We ran r²SCAN on HfCrB4 (Pbam) and found that its Fermi-level DOS including spin-orbit effects is 0.26 per eV per atom and its E_coh (SOC) is 6.40 eV/atom.
We ran r²SCAN on Dy2Au2In (P4/mbm) and found that its Fermi-level DOS including spin-orbit effects is 0.64 per eV per atom.
We ran r²SCAN+rVV10 on BaBiNpO2 (P1) and found that its Fermi-level DOS including spin-orbit effects is 0.23 per eV per atom.
We ran r²SCAN on TaPd12Ga3 (P4/mmm) and found that its Fermi-level DOS including spin-orbit effects is 0.53 per eV per atom.
We ran r²SCAN on Hf2Mn3Fe (R-3m) and found that its Fermi-level DOS including spin-orbit effects is 0.86 per eV per atom and its E_coh (SOC) is 4.53 eV/atom.
We ran r²SCAN on Sr2Rh2Sn (Fdd2) and found that its Fermi-level DOS including spin-orbit effects is 0.62 per eV per atom.
When Tl2U2TiSe6 (C2/m) is calculated with r²SCAN+rVV10, the Fermi-level DOS including spin-orbit effects is 0.31 per eV per atom.
When Pd2HfGa (Pmmn) is calculated with r²SCAN, the Fermi-level DOS including spin-orbit effects is 0.59 per eV per atom.